DFT results

Crystal; Space group; Theory; Lowest Γ-point phonon frequency excluding acoustic modes (imaginary reported as negative) [1/cm]
Zr2S3Se; Fmm2; GFN1-xTB (tight binding); -26.85
Zr3TiC2Ga2; P3m1; GGA-PBEsol; 71.53